Simulation summary

crystal; symmetry; case; functional; remark; result
luzonite-type In₀.₂₅Ga₀.₇₅P; P4̄3m; -; PBEsol; -; "harmonic average of the effective mass of holes over crystal directions 0.198 m₀; Voigt–Reuss–Hill shear modulus 46.01 GPa; polycrystalline Young's modulus (Hill) 115.7 GPa; highest Gamma-point phonon wavenumber of the calculated cell 357.1 1/cm; excess enthalpy over a mechanical mixture of F4̄3m InP and F4̄3m GaP 21.05 meV per atom; Hill-averaged Poisson ratio 0.257"
antifluorite Li₂Se; Fm3̄m; P = 6 GPa; PW91; -; harmonic average of the effective mass of holes over crystal directions 0.545 m₀
MgCN2; R-3m; +2.4% biaxial strain in the (0001) plane, other dimensions held; BLYP; -; "harmonic average of the effective mass of holes over crystal directions 1.314 m₀; elastic strain energy 6.489 meV per atom; ⟨σ_∥⟩ (tension positive) 3.825 GPa"
AlSc₂N₃; I4/mmm; +4.5% strain applied along the [001] axis; revPBE; -; "harmonic average of the effective mass of holes over crystal directions 0.334 m₀; elastic strain energy 15.60 meV per atom; stress along the uniaxial loading direction (positive for tension) 9.579 GPa"
PtK₂Br₄; P4/mmm; biaxially strained by +1% in the (001) plane; LAK; doubtful; harmonic average of the effective mass of holes over crystal directions 2.298 m₀
β-SrCN₂; R3̄m; biaxially strained by +0.8% in the (0001) plane; mBJ; -; harmonic average of the effective mass of holes over crystal directions 1.062 m₀
cubic BAs; F4̄3m; P = 3 GPa; PBEsol; -; harmonic average of the effective mass of holes over crystal directions 0.231 m₀
Zn₂MgO₃; I4̄m2; +3% strain applied along the [001] axis; PBEsol; -; "harmonic average of the effective mass of holes over crystal directions 0.682 m₀; Voigt–Reuss–Hill shear modulus 40.84 GPa; polycrystalline Young's modulus (Hill) 111.3 GPa; stiffness matrix element C11 212.2 GPa; stiffness matrix element C12 68.50 GPa"